Simulation summary

Task: estimate the r²SCAN+rVV10 result for Ca3Nb6O11 (P-3m1).
Answer: density 5.41 g/cm³, energy above competing phases 90 meV/atom and cohesive energy 6.73 eV/atom